2H-YCuO₂, Au-for-Y substitution (AuY), 1 out of 8 by HSE06 (remark: doubtful) → computed widest gap near the Fermi level 1.862 eV; vs experimental value: undoped YCuO2 (phase not stated): optical gap = 3.5 eV
CsCr₅S₈ (C2/m), neutral He interstitial defect (Heᵢ), 28-site supercell by r²SCAN (remark: not the ground state) → largest shift of a host atom 0.254 Å
ordered Cd₀.₆Zn₀.₄S (C2), P-for-S substitution (PS) (site 2 of 3), x_P = 20% by HSE06 → computed widest gap near the Fermi level 2.141 eV, computed gap between filled and empty levels 0.000 eV
Ca₃Ag₂F₈ (P2/m), (100) facet, 13.3 Å slab by HSE06 (remark: doubtful: the cell may not be fully relaxed) → computed smallest direct gap 3.901 eV
RhPtGa₄ (P4/mmm), Al-for-Ga substitution (AlGa), 1 out of 16 by PBEsol → substitution energy -0.4 eV
Ba₇In₃O₂ (P2/m) by r²SCAN → density of states within about 0.4 eV of the Fermi level 0.573 states/eV per atom
Au₈CdCu₅Zn₂ (Cm), dopants far apart by HSE06 (remark: doubtful: it includes the strain energy of another functional's geometry) → interaction energy of the pair (negative for attraction) -0.306 eV
Ca₄IrO₆ (R3̄c), Ba-for-Ca substitution (BaCa) (6-fold site), 1 out of 16 by MACE-MPA-0 (machine-learned potential) → substitution energy 2.3 eV
Mg3Cd3Se4Te2 (P3m1), As substituting for Te (next to 4 Cd), 1 in 8 by DD-r2SCANH → computed gap between filled and empty levels 0.000 eV
Na₃NiF₆ (P2₁/c) by LDA → largest spin moment on one atom 0.746 μB
NiZn13 (C2/m) by PET-OMat-S (machine-learned potential) → volume 15 Å³ per atom
HfPt₂Cu, film with its surfaces parallel to the (100) planes, approximately 8 Å in thickness, {110}-oriented in the parent tetragonal frame, lithium in place of the outermost copper by optB88-vdW → density of states within about 0.2 eV of the Fermi level 0.748 states/eV per atom